Computed values

Mg<sub>2</sub>GeSiO<sub>6</sub> (R3, No. 146), Ga on the Mg site (Ga<sub>Mg</sub>) (site 2 of 2), site fraction 1/8; DFT (PBE) (remark: doubtful: it includes the strain energy of another functional's geometry); substitutional energy 4.61 eV
Pt2AgZn (P4/mmm), Mg substituting for Ag, 1 in 8; PET-MAD-S 1.6 (machine-learned potential); substitutional energy -1.91 eV
Sn<sub>5</sub>C<sub>3</sub> (P-43m, No. 215), Bi on the Sn site (Bi<sub>Sn</sub>) (4-fold site), site fraction 1/20; MACE-MPA-0 (machine-learned potential); substitutional energy 0.78 eV
PdAu (P4/nmm, No. 129), Cd on the Pd site (Cd<sub>Pd</sub>), site fraction 1/16; LAK (remark: doubtful: it includes the strain energy of another functional's geometry); substitutional energy -1.17 eV
TiNbCN (R3m, No. 160), Hf on the Ti site (Hf<sub>Ti</sub>), site fraction 1/7; DFT (PBE) (remark: doubtful: it includes the strain energy of another functional's geometry); substitutional energy -0.07 eV
NbPt<sub>2</sub>Al<sub>3</sub> (Pmc2<sub>1</sub>, No. 26), Ga on the Pt site (Ga<sub>Pt</sub>) (11-fold site), site fraction 1/8; PET-OMAD-S (machine-learned potential); substitutional energy 0.69 eV
TaMoSe<sub>4</sub> (P-6m2, No. 187), I on the Se site (I<sub>Se</sub>) (next to 3 Mo), site fraction 1/16; PBE+D3(BJ); substitutional energy 0.68 eV
GeSiS<sub>4</sub> (I-4, No. 82), B on the Ge site (B<sub>Ge</sub>), site fraction 1/5; PBE+D3 (remark: doubtful: it includes the strain energy of another functional's geometry); substitutional energy 0.91 eV
Pt<sub>2</sub>S<sub>3</sub>Te (P3m1, No. 156), N on the S site (N<sub>S</sub>) (site 2 of 3), site fraction 1/12; PET-OMat-S (machine-learned potential) (remark: doubtful: it includes the strain energy of another functional's geometry); substitutional energy 3.33 eV
TaRe<sub>2</sub> (I4/mmm, No. 139), Hf on the Re site (Hf<sub>Re</sub>), site fraction 1/18; DFT (PBEsol) (remark: doubtful); substitutional energy -0.96 eV
Y3Sc4N7 (R3m), Zr substituting for Y (site 3 of 3), 1 in 9; r2SCAN meta-GGA; substitutional energy -0.73 eV
ZnPb<sub>2</sub>SnO<sub>5</sub> (P3m1, No. 156), N on the O site (N<sub>O</sub>) (site 2 of 5), site fraction 1/20; DFT-LDA (remark: doubtful: it includes the strain energy of another functional's geometry); substitutional energy 3.14 eV
Cd<sub>5</sub>S<sub>4</sub>Se (Cm, No. 8), In on the Cd site (In<sub>Cd</sub>) (site 3 of 5), site fraction 1/15; r2SCAN meta-GGA (remark: doubtful: it includes the strain energy of another functional's geometry); substitutional energy 0.89 eV
CaPd<sub>2</sub>Ge<sub>2</sub> (I4/mmm, No. 139), Sr on the Ca site (Sr<sub>Ca</sub>), site fraction 1/5; PET-OMAD-S (machine-learned potential); substitutional energy 0.08 eV
NbWMo<sub>2</sub>S<sub>8</sub> (Pmm2, No. 25), P on the S site (P<sub>S</sub>) (site 4 of 4), site fraction 1/16; SevenNet-0 (machine-learned potential) (remark: doubtful: it includes the strain energy of another functional's geometry); substitutional energy 0.76 eV
HfZr<sub>2</sub>TiN<sub>4</sub> (P2/m, No. 10), W on the Zr site (W<sub>Zr</sub>) (site 2 of 2), site fraction 1/8; r2SCAN+rVV10 (remark: doubtful: it includes the strain energy of another functional's geometry); substitutional energy 3.75 eV